DFT results

When the dissociation of adsorbed SiF₃I into adsorbed SiF₃ and I on Si/Ti-terminated C54 TiSi₂(131) (a < b < c setting) is calculated with r2SCAN+rVV10//rev-vdW-DF2 (remark: the same calculation in rev-vdW-DF2 missed its lab check), the activation barrier from the adsorbed reactant is 0.21 eV and the energy of the transition state relative to the gas-phase reactant is -0.73 eV.
When the elementary step O₂* → 2O* on the Ir(211) surface is calculated with optB88-vdW//rev-vdW-DF2 (remark: the same calculation in rev-vdW-DF2 missed its lab check; it probably has a faster way to split; the top lies below the separated reactants or products), the activation barrier from the adsorbed reactant is -0.01 eV and the energy of the transition state relative to the gas-phase reactant is -2.58 eV.
We ran RPBE//rev-vdW-DF2 on the dissociation step *CH₃NC(CH₃)NCH₂ → *CH₃CNCH₃ + *CH₂N on the Al-terminated (001) facet of theta-phase CuAl₂ and found that its activation barrier from the adsorbed reactant is 1.04 eV and its energy of the transition state relative to the gas-phase reactant is -1.25 eV.
When the reaction Ru(CH3C(O)CHC(CH2)O)(acac)(CO)2* → Ru(acac)(CO)2* + CH3C(O)CHC(CH2)O* on Ru(10-15) (acac: acetylacetonate) is calculated with r2SCAN+rVV10//rev-vdW-DF2 (remark: the same calculation in rev-vdW-DF2 missed its lab check; the barrier may be far too high, as the path may not begin at the reactant's lowest pose), the activation barrier from the adsorbed reactant is 0.54 eV.